formula & space group & case & theory & remark & diffusion activation energy Q of Ni for net transport, not tracer diffusion, at 300 °C [eV] & log₁₀(D / cm² s⁻¹) for net Ni transport at 100 °C (non-tracer) & log₁₀(D / cm² s⁻¹) for net Ni transport at 300 °C (non-tracer) & log₁₀(D / cm² s⁻¹) for net Ni transport at 400 °C (non-tracer) \\
\hline
cubic Ni3Si & Pm-3m, cubic & stoichiometric composition & PBEsol + transition-state theory with r2SCAN vibrations & the same calculation in r2SCAN missed its lab check on diffusion in compounds & 2.74 & -37.6 & -24.7 & -21.1 \\